Calculated properties

According to PET-OMat-S (machine-learned potential), Ca(Sr) (4-fold site) in Sr3Mg2 [P4/mbm] (substituted fraction x = 1/18) has a substitution energy E_sub of 0.03 eV.

At the DFT-PBEsol level, C(As) (site 2 of 3) in InGa6As7 [R3] (substituted fraction x = 1/14) shows a substitution energy E_sub of 2.49 eV.

At the DFT-r2SCAN level, a (11-20)-oriented surface of CaBSi [P-6m2] (10.6 Å thick layer) shows a workfunction of 3.40 eV.

At the DFT-PBEsol level, C(N) (next to 1 Al and 3 Ga) in InGa5Al2N8 [P-4m2] (substituted fraction x = 1/16) shows a theoretical largest gap near EF of 1.597 eV and a theoretical energy gap between occupied and unoccupied states of 0.000 eV.

According to DFT-r2SCAN, a (10-10)-oriented surface of V2FePt6 [P-62m] (19.1 Å thick layer) (remark: not the ground state) has a workfunction of 5.02 eV.

According to DFT-r2SCAN, V(Zn)^0 in Ba2MnZn2As2O2 [I4/mmm] (cell size N_atoms = 36) has a DOS within ~0.4 eV of EF of 0.161 states/eV per atom, a DOS spin polarization near EF of 33.15 %, a total spin moment per cell of 18.67 μB and a largest single-site spin moment (m_max) of 4.101 μB.

At the DFT-r2SCAN level, alpha-TeVO4 [P21/c] shows a largest single-site spin moment (m_max) of 0.819 μB.

At the DFT-HSE06 level, V substituting for Nb in NbRh [P4/mmm] (1 in 16) shows a substitution energy E_sub of 0.00 eV.